Computed values

[r²SCAN] S for Si in plane 4 (site 1, with 2 Ge and 2 Si as neighbours) at a contact of amorphous Ti0.50(Si,Ge)0.50 on Si0.5Ge0.5, wide sample 5: extra volume due to the impurity atom = -1.88 Å3, residual energy after dopant removal = 0.00091 eV, magnitude of the residual volume change after removing the dopant = 0.54 Å3
[r²SCAN] Cu Σ9(114) grain boundary with a vacancy at the loose site: grain boundary expansion = 0.723 angstrom, specific grain boundary resistance = 0.29 fΩ m²
[HSE06 with spin–orbit coupling] amorphous Ti0.50Si0.50 contact on Si (wide sample 4) with S in place of the Si atom at site 8 in the film (adjacent to 4 Ti and 5 Si): dopant segregation energy referenced to the bulk = -2.65 eV, change in electron Schottky barrier height = 0.02 eV
[BEEF-vdW (VASP)] O2 on Mo(110), with oxygen at 3/8 ML, beside the pair: O2 dissociation energy barrier ΔE‡ = 0.00 eV, ΔE for dissociative adsorption of O2 = -6.61 eV, work function before O2 adsorption = 5.38 eV
[kinetic Monte Carlo on r²SCAN (VASP)] oxygen on a monolayer of Ru on Pt(111), after 7 L of O2 at 600 K: oxygen surface coverage = 0.20 ML
[r²SCAN] a (10-12) grain boundary in Ru with O in hole 2: segregation energy per point defect = -1.99 eV, specific grain-boundary energy = -0.85 J m-2, grain boundary expansion = 0.504 angstrom
[the mean of r²SCAN and BEEF-vdW] -3%-strained hafnium (0001) surface with adsorbed O atoms: ΔE_ads(O, θ = 1/4 ML) = -6.12 eV, differential Ead of O (θ from 1/4 to 1/2 ML) = -5.87 eV, energy of adsorption of additional oxygen from 1/2 up to 1 monolayer coverage = -5.11 eV, frequency of the oxygen vibration normal to the surface at 1/4 ML coverage = 455 1/cm, ΔE for exchanging the top two layers in the presence of oxygen = 0.00 eV per atom
[r²SCAN (CP2K, relaxed, basis: TZVP, cutoff ry: 1400, spin orbit: False)] Ge hopping along O-Si⁴⁺-O at a Si(110)/SiO2 interface, model D (around 8: Si-O-Si 127° and 136°): E_f (relative to the atom in c-Si) = 4.07 eV
[HSE06 with spin–orbit coupling] a-Ni0.50Si0.50/Si (contact sample 4, dopant: Al_Si, plane 2, site 3, NN: 4 Si): dopant segregation energy referenced to the bulk = -0.37 eV, change in electron Schottky barrier height = 0.269 eV
[r²SCAN (our DFT code, on a learned potential's structure, mesh ang: 32, spin orbit: True)] W Σ9(114) grain boundary (structure 2) with substitutional Cl at the loose site: segregation energy per point defect = -2.55 eV
[r²SCAN (VASP, relaxed, cells: 2, spin orbit: False)] Sb for Si in plane 1 (site 1, with 3 Ti, 2 Ge and 1 Si as neighbours) at a contact of amorphous Ti0.62(Si,Ge)0.38 on Si0.5Ge0.5, sample 3: dopant segregation energy referenced to the bulk = -1.48 eV, change in electron Schottky barrier height = 0.008 eV, extra volume due to the impurity atom = 7.45 Å3
[r²SCAN] B for Si in the film (site 12, with 4 Ti and 4 Si as neighbours) at a contact of amorphous Ti0.33Si0.67 on Si, sample 1: extra volume due to the impurity atom = -6.73 Å3, residual energy after dopant removal = 0.0012 eV, magnitude of the residual volume change after removing the dopant = 0.16 Å3
[HSE] B hopping along Si¹⁺-Si¹⁺-O at a Si(110)/SiO2 interface, model C (entry 42: Si-Si 2.33 Å, Si-O-Si 140°) with charge +1: E_final − E_initial for the jump = -0.700 eV
[the mean of r²SCAN and BEEF-vdW] -1%-strained technetium (0001) surface with adsorbed O atoms: ΔE_ads(O, θ = 1/4 ML) = -3.54 eV, frequency of the oxygen vibration normal to the surface at 1/4 ML coverage = 512 1/cm, ΔE for exchanging the top two layers in the presence of oxygen = 0.00 eV per atom
[BEEF-vdW (VASP)] O2 on Ti(0001), bare: O2 dissociation energy barrier ΔE‡ = 0.00 eV, ΔE for dissociative adsorption of O2 = -11.56 eV, work function before O2 adsorption = 4.55 eV
[HSE06 (VASP, on a learned potential's structure)] N migrating along C-O-Si⁴⁺ (C substituting for Si⁴⁺) in amorphous SiO2 (model A, across 12, Si-O-Si bond angle 129°): E_f (relative to the atom in c-Si) = 0.7 eV
[HSE06 (VASP, on relaxed structures)] O–Si⁴⁺–O pathway for oxygen migration around site 12 of the SiO2/Si(001) interface (model A, Si–O–Si bridge angles of 136° and 139°): E_final − E_initial for the jump = 0.640 eV
[CCSD(T) at the basis limit] F3Si-OCF3: silicon–oxygen bond dissociation energy (BDE) = 5.975 eV, reaction energy ΔE with a single F atom = -1.207 eV, ΔE_rxn (with CF radical) = -2.459 eV
[r²SCAN (VASP, four layers)] oxygen on a monolayer of Al on Rh(111) at +0.7% strain: ΔE_ads(O, θ = 1/4 ML) = -4.90 eV, frequency of the oxygen vibration normal to the surface at 1/4 ML coverage = 494 1/cm
[r²SCAN] Σ5(210) grain boundary in molybdenum with oxygen segregated to interstitial site 1: segregation energy per point defect = -3.09 eV, specific grain-boundary energy = 0.0200 J m-2, grain boundary expansion = 0.568 angstrom
[r²SCAN (our DFT code, on a learned potential's structure, mesh ang: 32)] a (10-11) grain boundary in Ru with its roomy atom taken out: segregation energy per point defect = 0 eV
[LDA (CP2K, on a learned potential's structure)] Mo Σ3(112) GB with O (site 1) and C (site 3) interstitials: specific grain boundary resistance = 1.904 fΩ m²
[HSE06 with spin–orbit coupling] Ga for Si in plane 1 (site 2, with 1 Ti, 2 Ge and 2 Si as neighbours) at a contact of amorphous Ti0.33(Si,Ge)0.67 on Si0.5Ge0.5, sample 2: dopant segregation energy referenced to the bulk = -0.53 eV, change in electron Schottky barrier height = 0.119 eV
[BEEF-vdW (Quantum ESPRESSO, free layers: 2, k points: 12, layers: 4)] O* on +4%-strained Pt/Pt/Pd(111): energy of adsorption of additional oxygen from 1/2 up to 1 monolayer coverage = 0 eV